Calculated properties

As2BiMg4O12Sb (Amm2, No. 38); mBEEF (remark: doubtful: the cell and its end members may not have kept one structure); ΔH_mix relative to Mg2BiAsO6 (Cmcm) and Mg2SbAsO6 (Cmcm) -2.080 meV/atom